NbSi2 (niobium silicide) [No. 180], bound P–vacancy pair, with the vacancy on the Nb site,, P adjacent to 4 Nb and 9 Si, with off-site displacement of host Si
functional: DFT (r2SCAN)
vibrational energy ħω of P in the fixed host (lowest of three modes): 28 meV
vibrational energy ħω of P in the fixed host (middle of three modes): 29 meV
vibrational energy ħω of P in the fixed host (highest of three modes): 36 meV